Calculated properties

Y3CTe [Cmcm] by r2SCAN => atomic volume 23.6 A^3/atom
face-centered cubic Zr(110) surface, 7.9 Å slab by EAM (force field) => surface energy 1.63 J/m^2; vs lab value: Zr (α (hcp), P63/mmc): mean surface energy 1.9 J/m²
Pt2AgZn2 [P4/mbm], (101) surface, 10.5 Å film by r2SCAN+SOC => DOS within ~0.2 eV of EF 0.334 states/eV per atom
PtNi2Al3 [Pmmm], In(Al) (next to 6 Al, 6 Ni and 2 Pt), 1 out of 12 by MS-B86bl (remark: doubtful: it includes the strain energy of another functional's geometry) => substitution energy E_sub 1.49 eV
Pd5Sn [R32] by TM => atomic volume 15.4 A^3/atom
Rb2MnHgCl6 [Fm-3m] by MACE-MPA-0 (machine-learned potential) (remark: not the ground state) => lowest optical phonon frequency at Γ (imaginary shown as negative) -40.59 1/cm
ZrRhAs(010) surface [Pnma], 7.8 Å slab by HSE06 => DOS within ~0.2 eV of EF 0.402 states/eV per atom
ScAl2Si [I-4m2], neutral Al(Si), 36-atom supercell by PBEsol => DOS within ~0.4 eV of EF 0.377 states/eV per atom
Zr2Ti5NiSi8 [Pm], neutral V(Si) (site 3 of 8), vs. pure elements, 32 atoms/cell by GAM (remark: doubtful: it includes the strain energy of another functional's geometry) => formation energy E_f 3.23 eV
Ni2In3(11-20) surface [P-3m1], 4.4 Å slab by r2SCAN+rVV10 (remark: doubtful: the k-mesh, or the interpolation on it, may be too coarse) => work function 4.39 eV
Mn2FeAl [F-43m], neutral Al(Mn) (next to 4 Fe and 4 Mn), 32-atom supercell by r2SCAN+rVV10 => DOS within ~0.4 eV of EF 0.843 states/eV per atom, spin polarization P close to the Fermi level -46.71 %
Ba3Ti2InO9 [P-3m1] by BLYP => DOS within ~0.4 eV of EF 0.599 states/eV per atom
Cs3HSe2O8 phase III, K(Cs) (9-fold site), 1 out of 6 by r2SCAN (remark: doubtful: the cells may differ in a second way, such as a distortion that only some of them made, so their differences needn't come from the stated change) => substitution energy E_sub 0.21 eV
Ca3Ag2Zn7 [R-3m] by r2SCAN+D3(BJ) => DOS within ~0.4 eV of EF 0.435 states/eV per atom
Ti8Ir2Ga [C2/m] by r2SCAN => ΔEf -0.52 eV per atom
Hf2RuPdBi2 [I-42d] by HSE06 (remark: doubtful: it includes the strain energy of another functional's geometry) => ΔEf -0.64 eV per atom
InGa3AsSb3 [R3m], (11-20) surface, 6.5 Å film by LDA (remark: doubtful: it includes the strain energy of another functional's geometry) => surface energy 0.62 J/m^2
Co3Al2Si [P4/mmm], (110) surface, 3.9 Å film by HSE06 (remark: doubtful) => spin polarization P close to the Fermi level 13.05 %
ZrTi2N3 [P-3m1], neutral N vacancy (site 2 of 4), 48-atom cell, from the pure elements by PET-MAD-S 1.6 (machine-learned potential) => formation energy E_f 2.71 eV
Si2CN4 [Pc], Se substituting for Si, 1 in 8 by r2SCAN => a 7.185 angstrom, unit-cell edge length b 5.439 angstrom, unit-cell edge length c 4.873 angstrom, average distance from the dopant site to its 4 nearest neighbors 1.978 angstrom, atomic volume change ΔΩ/Ω0 -1.618 %
Cd2HgS3 [P63mc] by r2SCAN => calculated width of the largest electronic gap close to EF 0.830 eV, calculated HOMO-LUMO energy gap ΔEHL 0.830 eV
Ru3Rh [P-6m2], Ag(Ru) (site 3 of 5), 11.1% Ag doping by r2SCAN => a 2.713 angstrom, unit-cell edge length c 26.09 angstrom, average distance from the dopant site to its 12 nearest neighbors 2.803 angstrom, atomic volume change ΔΩ/Ω0 2.266 %
Ti4TaAl5(101) surface [P4/mmm], 8.3 Å slab by PBEsol => surface energy 2.23 J/m^2
KNiRhCl6 [P312], neutral Kr(i), vs. pure elements, 27 atoms/cell by r2SCAN => formation energy E_f 1.20 eV